ζ-V4C3, (10-11) surface plane, 12.5 Å film / DFT-r2SCAN / surface energy σ: 3.60 J m⁻²